CdAs2 (cadmium diarsenide) in I4122, no. 98, (110) plane strained biaxially by -4.5% by BLYP+D3(BJ)-ATM => calculated band gap 0.32 eV [lab value: unstrained CdAs2 (I4122): band gap = 1.0 eV (approximate value, crystalline)]